First-principles data

amorphous HfO₂ with 6.7×10¹⁴ OH/cm², bis(ethylcyclopentadienyl)ruthenium adsorbed on a full inhibitor layer of bis(dimethylamino)dimethylsilane (bound by SiMe2(NMe2)2 + H* → SiC4H12N* + C2H7N; 1.7 per nm²), lateral cell area 1.19 nm², under 10 Pa of gas
functional: transition-state theory on rev-vdW-DF2//r2SCAN+rVV10
remark: not checked against measurements; one patch of a glass that a learned potential made; with estimated vibrations
log10 θ_mol,eq (fractional, non-reactive) at 250 °C: -8.7

amorphous SiO2 with 4.1 OH per nm², tricarbonyl(2,3-dimethylbutadiene)ruthenium adsorbed on a full inhibitor layer of bis(dimethylamino)dimethylsilane (bound by SiMe2(NMe2)2 + H* → SiC4H12N* + C2H7N; 2.1 per nm²), 1.45 nm² cell, gas at 10 Pa
functional: transition-state theory on HSE06-D3(BJ)//r2SCAN+rVV10
remark: not checked against measurements; one patch of a glass that a learned potential made; the slab has a lower form; with estimated vibrations
log10 θ_mol,eq (fractional, non-reactive) at 250 °C: -8.0

clean cobalt (0001) surface, bis(ethylcyclopentadienyl)ruthenium adsorbed on a full inhibitor layer of (dimethylamino)trimethylsilane (bound by SiMe3(NMe2) → SiC5H14N* + ½ H2; 2.0 per nm²), less one molecule per cell,, lateral cell area 1.47 nm², under 10 Pa of gas
functional: transition-state theory on optB88-vdW//r2SCAN+rVV10
remark: not checked against measurements; with estimated vibrations
log10 θ_mol,eq (fractional, non-reactive) at 250 °C: -0.8

bare W(110), tricarbonyl(trimethylenemethane)ruthenium adsorbed, 1.13 nm² cell, gas at 10 Pa
functional: transition-state theory on r2SCAN+rVV10
remark: the adsorbed molecule has a nearly broken bond
log10 θ_mol,eq (fractional, non-reactive) at 250 °C: 0.0

amorphous Si₃N₄ film surface with NH₂ and NH site densities of 4.3 and 4.3 nm⁻², respectively, Mo(C6H6)2 adsorbed, lateral cell area 1.16 nm², under 10 Pa of gas
functional: transition-state theory on ωB97M-V//r2SCAN+rVV10
remark: not checked against measurements; a structure isn't fully relaxed; one patch of a glass that a learned potential made; the slab has a lower form
log10 θ_mol,eq (fractional, non-reactive) at 250 °C: -4.7

amorphous Al₂O₃ with 7.2×10¹⁴ OH/cm², MoO2Cl2 adsorbed on a full inhibitor layer of iodoethane (bound by EtI + H* → C2H5* + HI; 4.5 per nm²), lateral cell area 1.11 nm², under 10 Pa of gas
functional: transition-state theory on optB88-vdW//r2SCAN+rVV10
remark: not checked against measurements; one patch of a glass that a learned potential made; the slab has a lower form; with estimated vibrations
log10 θ_mol,eq (fractional, non-reactive) at 400 °C: -6.3

native cobalt oxide, modelled as wurtzite CoO(0001) with 5.7 bridging OH/nm², tricarbonyl(2,3-dimethylbutadiene)ruthenium adsorbed, lateral cell area 1.40 nm², under 10 Pa of gas
functional: transition-state theory on optB88-vdW//r2SCAN+rVV10
remark: not checked against measurements; this method nearly closes the oxide's gap
log10 θ_mol,eq (fractional, non-reactive) at 250 °C: -7.4

clean copper (111) surface, methoxo(methyl)bis(methylcyclopentadienyl)hafnium adsorbed on a full inhibitor layer of pyridine (bound by pyridine → C5H4N* + ½ H2; 4.7 per nm²), lateral cell area 1.48 nm², under 10 Pa of gas
functional: transition-state theory on rev-vdW-DF2//r2SCAN+rVV10
remark: not checked against measurements; with estimated vibrations
log10 θ_mol,eq (fractional, non-reactive) at 250 °C: -9.9

bare TiN(100) surface, pyridine adsorbed, lateral cell area 1.16 nm², under 10 Pa of gas
functional: transition-state theory on rev-vdW-DF2//r2SCAN+rVV10
remark: not checked against measurements
log10 θ_mol,eq (fractional, non-reactive) at 250 °C: -5.1

amorphous TiO₂ with 4.1×10¹⁴ OH/cm², H2 adsorbed on a full inhibitor layer of (dimethylamino)trimethylsilane (bound by SiMe3(NMe2) + H* → SiC3H9* + C2H7N; 3.4 per nm²), lateral cell area 1.46 nm², under 10 Pa of gas
functional: transition-state theory on ωB97M-V//r2SCAN+rVV10
remark: r2SCAN+rVV10 missed its lab check on layers' densities and losses; one patch of a glass that a learned potential made
log10 θ_mol,eq (fractional, non-reactive) at 250 °C: -7.8

bare Si₀.₅Ge₀.₅(100) in the p(2×2) buckled-dimer reconstruction, PH3 adsorbed, lateral cell area 1.22 nm², under 10 Pa of gas
functional: transition-state theory on HSE06-D3(BJ)//r2SCAN+rVV10
remark: not checked against measurements; one random arrangement of the alloy
log10 θ_mol,eq (fractional, non-reactive) at 250 °C: 0.0

clean molybdenum (110) surface, Mo(CO)6 adsorbed on a full inhibitor layer of C6H6 (bound by C6H6 → C6H5* + ½ H2; 2.6 per nm²), lateral cell area 1.54 nm², under 10 Pa of gas
functional: transition-state theory on optB88-vdW//r2SCAN+rVV10
remark: not checked against measurements; it binds more strongly between the inhibitors; with estimated vibrations
log10 θ_mol,eq (fractional, non-reactive) at 250 °C: -7.3

Si(100)-(2×1) with H-Si-Si-H surface dimers (one H per dimer atom), SiH4 adsorbed, lateral cell area 1.18 nm², under 10 Pa of gas
functional: transition-state theory on ωB97M-V//r2SCAN+rVV10
remark: not checked against measurements
log10 θ_mol,eq (fractional, non-reactive) at 250 °C: -7.8

AlN(0001), with NH2 on three in four of the top Al atoms and NH3 on the rest, dicarbonyl(methylcyclopentadienyl)(nitrosyl)molybdenum adsorbed, 1.00 nm² cell, gas at 10 Pa
functional: transition-state theory on HSE06-D3(BJ)//r2SCAN+rVV10
remark: not checked against measurements; the polar slab has an unscreened field
log10 θ_mol,eq (fractional, non-reactive) at 250 °C: -7.5

amorphous Ta2O5 with 4.7 OH per nm², bis(ethylcyclopentadienyl)ruthenium adsorbed on a full inhibitor layer of aniline (bound by aniline + OH* → C6H6N* + H2O; 3.9 per nm²), 1.27 nm² cell, gas at 10 Pa
functional: transition-state theory on r2SCAN+rVV10
remark: not checked against measurements; one patch of a glass that a learned potential made; the slab has a lower form; with estimated vibrations
log10 θ_mol,eq (fractional, non-reactive) at 250 °C: -8.4

clean platinum (111) surface, MoCl5 adsorbed on a full inhibitor layer of 3-hexyne (bound by hexyne → C6H9* + ½ H2; 3.0 per nm²), less one molecule per cell,, lateral cell area 1.67 nm², under 10 Pa of gas
functional: transition-state theory on r2SCAN+rVV10
remark: not checked against measurements; with estimated vibrations
log10 θ_mol,eq (fractional, non-reactive) at 400 °C: -0.1

clean C54-TiSi₂(001), HfCl4 adsorbed on a full inhibitor layer of trimethoxy(propyl)silane (bound by Si(nPr)(OMe)3 → SiC5H13O2* + CH3O*; 1.3 per nm²), lateral cell area 1.57 nm², under 10 Pa of gas
functional: transition-state theory on optB88-vdW//r2SCAN+rVV10
remark: not checked against measurements; the slab has a lower form; with estimated vibrations
log10 θ_mol,eq (fractional, non-reactive) at 250 °C: -1.1

bare tetragonal W2N(001), of the β-Mo2N type, aniline adsorbed, lateral cell area 1.46 nm², under 10 Pa of gas
functional: transition-state theory on optB88-vdW//r2SCAN+rVV10
remark: not checked against measurements; its electronic state is in doubt; the slab has a lower form
log10 θ_mol,eq (fractional, non-reactive) at 250 °C: 0.0